Simulation summary

SrNiZnGe$_{2}$ in I$\bar{4}$m2, No. 119
functional: r2SCAN meta-GGA
average Sr Bader charge: 1.36 e
average Ni Bader charge: -0.26 e
average Zn Bader charge: 0.15 e
average Ge Bader charge: -0.63 e